Simulation summary

[r²SCAN] Cu₄Se₃ (copper selenide) (P6₃/m, hexagonal), (112̄0)-oriented surface: vacuum work function = 5.6 eV
[r²SCAN] Hf₅Ge₃ (hafnium germanide) (P6₃/mcm, hexagonal), (112̄2)-oriented surface: vacuum work function = 3.8 eV